Crystal, System, Theory, Remark, Result
bare MgO(100), "N atom (bonded to 2 C and Ti, and to Mg of the surface; N-C 1.46 Å, N-Ti 1.96 Å, N-surface Mg 2.36 Å) of intact adsorbed Ti(NMe2)4, coverage 0.71 per nm²", PBEsol ΔSCF on r2SCAN+rVV10 geometries, "its lab check passed, but had no case like this", "core-level N 1s binding energy (from the vacuum level of the adsorbate-free surface, calibrated to one measured line) 402.95 eV"
AlN (10-10) face with all top aluminum sites singly occupied by NH2 and all top nitrogen sites singly occupied by hydrogen, "surface N atom (bonded to H and Al, and to Si of the adsorbate; accepting an H bond from N, donating an H bond to N; 0.1 Å above the adsorbate-free surface's top heavy atom) beside the adsorbed product of the step N-H* + SiMe3(NMe2) → N-SiMe3* + HNMe2, 1.08 nm⁻² coverage", HSE06 ΔSCF on r2SCAN+rVV10 geometries, "its lab check passed, but had no case like this; the product may have lower forms", "core-level N 1s binding energy (from the vacuum level of the adsorbate-free surface, calibrated to one measured line) 401.26 eV; core-level N 1s binding-energy shift (relative to the substrate's own line) 0.32 eV"
clean (110) surface of NiAl, "N atom (bonded to N, and to Al and 2 Ni of the surface) of intact adsorbed N2O, 1.08 nm⁻² coverage", PBEsol ΔSCF on r2SCAN+rVV10 geometries, "its lab check passed, but had no case like this; at best metastable, as a reacted form is lower", "core-level N 1s binding energy (from the Fermi level, calibrated to one measured line) 398.30 eV"
a-Si3N4 with 4.3 NH2/nm² and 4.3 NH/nm², "N atom (in C6H18HfN3; bonded to 2 C and Hf; N-C 1.45 Å, N-Hf 2.07 Å) of the adsorbed product of the step N-H* + Hf(NMe2)4 → N-Hf(NMe2)3* + HNMe2, 0.86 nm⁻² coverage", r2SCAN ΔSCF on r2SCAN+rVV10 geometries, "its lab check passed, but had no case like this; one small patch, and a learned potential made the glass; the surface is metastable, as it has a lower form; the product may have lower forms", "core-level N 1s binding energy (from the vacuum level of the adsorbate-free surface, calibrated to one measured line) 401.87 eV; core-level N 1s binding-energy shift (relative to the substrate's own line) 0.85 eV; initial-state part of the N 1s shift (relative to the substrate's own line) 0.59 eV; final-state (screening) part of the N 1s shift (relative to the substrate's own line) 0.26 eV"
"bare CoSi2(111), ending in a Si-Co-Si trilayer", "N atom (in C2H8NSi; bonded to 2 C and Si, and to Si of the surface) of reacted SiH3(NMe2) (split into C2H8NSi (on Co and Si) and H (on Co and Si)), coverage 0.91 per nm²", RPBE ΔSCF on r2SCAN+rVV10 geometries, "its lab check passed, but had no case like this; other products may be lower", "core-level N 1s binding energy (from the Fermi level, calibrated to one measured line) 399.36 eV"
α-cristobalite SiO2 (101) with silanol number α_OH = 4.9 nm⁻² (single silanols), "N atom (in C8H23HfN4; bonded to 2 C and Hf; one of 2 alike) of the adsorbed product of the step O-Hf(NEtMe)3* + Me2NNH2 → O-Hf(NEtMe)2(NHNMe2)* + HNEtMe (earlier: Hf(NEtMe)4 binds at O-H and loses NEtMe as HNEtMe), 0.61 nm⁻² coverage", HSE06 ΔSCF on r2SCAN+rVV10 geometries, "its lab check passed, but had no case like this; the product may have lower forms", "core-level N 1s binding energy (from the vacuum level of the adsorbate-free surface, calibrated to one measured line) 402.66 eV"
amorphous Al2O3 capacitor with TiN(001) electrodes and 5.2 excess O atoms per nm², N atom (bonded to 6 Ti at 2.10 to 2.15 Å; 3.0 Å from the defect's centre; 2.2 Å into the electrode from the electrode's outer plane) at an N vacancy (4.3 Å into the electrode from the electrode's outer plane) in a stack, r2SCAN ΔSCF, "atoms' shifts narrowly missed their lab check; one small model of the interface; the stack has a lower, rebuilt form", "core-level N 1s binding energy (from the Fermi level, calibrated to one measured line) 397.13 eV; core-level N 1s binding-energy shift (relative to the mean line inside the electrode without the defect) -0.16 eV"
amorphous Al2O3 surface with F at an areal density of 7.2 atoms/nm², "N atom (bonded to 2 C, and to Al of the surface) of intact adsorbed pyridine, 0.90 nm⁻² coverage", HSE06 ΔSCF on r2SCAN+rVV10 geometries, "its lab check passed, but had no case like this; one small patch, and a learned potential made the glass; the surface is metastable, as it has a lower form", "core-level N 1s binding energy (from the vacuum level of the adsorbate-free surface, calibrated to one measured line) 406.82 eV"
clean C54-TiSi2(001), "N atom (bonded to 3 H, and to Ti of the surface) of intact adsorbed NH3, 0.64 nm⁻² coverage", RPBE ΔSCF on r2SCAN+rVV10 geometries, "its lab check passed, but had no case like this; the thin slab distorts; the surface is metastable, as it has a lower form", "core-level N 1s binding energy (from the Fermi level, calibrated to one measured line) 400.63 eV"
adsorbate-free Ru(0001), "N atom (in C8H24N4Ta; bonded to 2 C and Ta, and to Ru of the surface; one of 3 alike) of the adsorbed product of the step Ta(NMe2)5 → Ta(NMe2)4* + NMe2*, 0.99 nm⁻² coverage", PBEsol ΔSCF on r2SCAN+rVV10 geometries, "its lab check passed, but had no case like this; the product may have lower forms", "core-level N 1s binding energy (from the Fermi level, calibrated to one measured line) 399.19 eV"
bare Si(100) in the p(2×2) buckled-dimer reconstruction, "N atom (bonded to 2 C and Zr, and to Si of the surface; one of 2 alike) of intact adsorbed ZrCp(NMe2)3, 0.85 nm⁻² coverage", HSE06 ΔSCF on r2SCAN+rVV10 geometries, "its lab check passed, but had no case like this; partly dissociated, with a bond stretched by over 18%", "core-level N 1s binding energy (from the vacuum level of the adsorbate-free surface, calibrated to one measured line) 404.40 eV"
clean cubic TaN(100) in a distorted geometry, "surface N atom (bonded to 5 Ta, and to Hf of the adsorbate; 0.5 Å below the adsorbate-free surface's top heavy atom) beside intact adsorbed HfCl4, 0.65 nm⁻² coverage", PBEsol ΔSCF on r2SCAN+rVV10 geometries, "its lab check passed, but had no case like this; the thin slab distorts; the surface is metastable, as it has a lower form; the slab is probably too thin, so it may be 0.4 eV off", "core-level N 1s binding energy (from the Fermi level, calibrated to one measured line) 398.55 eV; core-level N 1s binding-energy shift (relative to the substrate's own line) -0.09 eV"